DFT results

crystal	space group	functional	density [g/cm³]	cohesive energy [eV/atom]
Cr1 F2 Na1 O1	Pnma	DFT (r2SCAN)	3.94	4.50